{"formula": "Sn3Pt2S8Se2", "sg": "P3m1", "case": "-1% uniaxial strain along [11-20]", "xc": "PET-OMat-S+D3(BJ) (machine-learned potential)", "lowest optical phonon at the zone centre (negative if imaginary) [cm⁻¹]": 17.35}
{"formula": "WP2", "sg": "C2/m", "case": "+3% biaxial strain in the (100) plane, other dimensions held", "xc": "PBEsol", "lowest optical phonon at the zone centre (negative if imaginary) [cm⁻¹]": 121.5}